SnTe in Pnma, +3.6% shear strain between [010] and [001] | rev-vdW-DF2 | density of states within about 0.2 eV of the Fermi level 0.027 states/eV per atom | energy relative to the unstrained cell 5.034 meV/atom | shear stress 1.395 GPa
tetragonal TlPd8 in I4/mmm | hybrid DFT (HSE06) | density of states within about 0.2 eV of the Fermi level 0.758 states/eV per atom
PdTlSe in C2/m | OFR2 | density of states within about 0.2 eV of the Fermi level 0.130 states/eV per atom
CrSn in P213, on the lattice of CrGe | DFT (r2SCAN) | density of states within about 0.2 eV of the Fermi level 0.661 states/eV per atom | spin polarisation near the Fermi level -2.49 % | largest spin moment on one atom 1.867 μB
tetragonal Ag4Sr in I4/mmm, under biaxial strain of -0.8% in the (100) plane | AM05 | density of states within about 0.2 eV of the Fermi level 0.345 states/eV per atom | energy relative to the unstrained cell 0.218 meV/atom | mean in-plane stress, positive in tension -0.266 GPa
hexagonal Ta6SiC2 in P-6 | DFT (PBEsol) | density of states within about 0.2 eV of the Fermi level 0.659 states/eV per atom
tetragonal CoPbBaGe2 in I4mm | optB88-vdW | density of states within about 0.2 eV of the Fermi level 0.629 states/eV per atom
cubic palladium monotelluride in Fm-3m | r2SCAN+rVV10 | density of states within about 0.2 eV of the Fermi level 0.567 states/eV per atom | mean Fermi velocity 10.06 10⁵ m/s
tetragonal Rh4TiMg3 in P4/mmm, uniaxial [001] strain of +1.2% | DFT (PBEsol) | density of states within about 0.2 eV of the Fermi level 0.385 states/eV per atom | uniaxial stress, positive in tension 1.638 GPa
LaCuGa3 in I4mm | DFT-LDA | density of states within about 0.2 eV of the Fermi level 0.332 states/eV per atom
trigonal IrSr6O in P-31m, fixed Ba6IrO cell | DFT (r2SCAN) (remark: doubtful: the average over energy may be far from the value at the Fermi level itself, and can even change the other way) | density of states within about 0.2 eV of the Fermi level 0.662 states/eV per atom
trigonal BiGaSe2Te in P3m1, under biaxial strain of -0.8% in the (0001) plane | mBEEF | density of states within about 0.2 eV of the Fermi level 0.051 states/eV per atom
hexagonal Nb3Se2Te4 in P-6m2 | vdW-DF3-opt2 | density of states within about 0.2 eV of the Fermi level 1.103 states/eV per atom
trigonal PtReS3Se in P3m1 | r2SCAN+rVV10 | density of states within about 0.2 eV of the Fermi level 0.420 states/eV per atom | spin polarisation near the Fermi level 83.08 % | largest spin moment on one atom 0.730 μB
cubic SnCoAu2 in F-43m | SCAN | density of states within about 0.2 eV of the Fermi level 0.259 states/eV per atom | mean Fermi velocity 9.407 10⁵ m/s | spin polarisation near the Fermi level -9.34 % | largest spin moment on one atom 1.948 μB
C15 Co2Zr, +1.5% biaxial strain parallel to (001), zero out-of-plane strain | DFT (PBEsol) | density of states within about 0.2 eV of the Fermi level 1.294 states/eV per atom | energy relative to the unstrained cell 8.481 meV/atom | mean in-plane stress, positive in tension 6.526 GPa
tetragonal Al5SiS4 in I4/m | MGGAC | density of states within about 0.2 eV of the Fermi level 0.229 states/eV per atom
monoclinic Sb2RuTiO6 in C2/m | DFT (PBEsol) | density of states within about 0.2 eV of the Fermi level 0.337 states/eV per atom
orthorhombic GaTi3 in Cmcm, fixed Ti3Pb cell | DFT (PBEsol) (remark: doubtful: the average over energy may be far from the value at the Fermi level itself, and can even change the other way) | density of states within about 0.2 eV of the Fermi level 1.081 states/eV per atom
cubic HfScSrBaO6 in F-43m | TASK | density of states within about 0.2 eV of the Fermi level 0.668 states/eV per atom
Pt5ZnP in P4/mmm, at 10 GPa | DFT (PBEsol) | density of states within about 0.2 eV of the Fermi level 0.430 states/eV per atom
rhombohedral WNb2HfC4 in R3m | DFT (PBEsol) | density of states within about 0.2 eV of the Fermi level 0.314 states/eV per atom | shear modulus (Hill average) 216.9 GPa | Young's modulus (Hill average) 530.5 GPa | elastic constant C11 595.1 GPa | elastic constant C12 159.1 GPa | elastic constant C13 202.5 GPa
tetragonal Ag4Au4Ge in I4/mmm | DFT (r2SCAN) | density of states within about 0.2 eV of the Fermi level 0.282 states/eV per atom
cubic RuNb3 in Pm-3n | DFT (PBEsol) | density of states within about 0.2 eV of the Fermi level 0.724 states/eV per atom